Simulation summary

formula & symmetry & system & functional & remark & result \\
\hline
Li₅Sn₂ intermetallic & R3̄m, rhombohedral & (0001) facet, 19.8 Å thick & PET-OMAD-S (machine-learned potential) & - & surface energy 0.78 J/m2 \\
Zn₂Mg₂Cd₄Se₃Te₅ & Pm, monoclinic & - & HSE06@PBE & - & computed band gap 1.44 eV \\
sodium bismuth fluoride NaBiF₄ & R3̄m, rhombohedral & Cd(Bi) defect, substitution level 1/4 & r2SCAN & - & substitution energy 2.26 eV \\
ordered Al₁.₅Ga₀.₅O₃ & Cm, monoclinic & - & r2SCAN & doubtful: it includes the strain energy of another functional's geometry & energy of mixing from Ga2O3 and Al2O3 in the C2/m structure 1.349 meV/atom \\
(001) pyrite PtP₂ surface & - & 5.7 Å thick & PBEsol & - & electron affinity 4.93 eV \\
strontium niobium oxide Sr₃NbO₄ & Pm3̄m, cubic & - & PBEsol & - & density of states within about 0.4 eV of the Fermi level 0.475 states/eV per atom \\
gamma-P3N5 & Imm2 & (100) surface, 6.5 Å film & LAK & - & work function 6.80 eV \\
chromium manganese oxide CrMn₂O₆ & - & nanosheet & WC & - & largest spin moment on one atom 2.533 μB \\
calcium gallium oxide CaGa₄O₇ & C2/c, monoclinic & neutral Vac(O) defect (site 3 of 4), 24-atom supercell, referenced to the pure elements & r2SCAN & - & defect formation energy 4.56 eV \\
WMoSi4 & C2/m & (100) surface, 15.6 Å film & PBEsol & - & surface energy 2.73 J/m2 \\
Y3Ti3Al2C2 & P4mm & neutral Al vacancy (8-fold site), 30-atom cell, from the pure elements & MACE-MPA-0 (machine-learned potential) & - & defect formation energy 2.19 eV \\
NbAsP & C2/m & - & PET-OMAD-S (machine-learned potential) & - & bulk modulus 138 GPa \\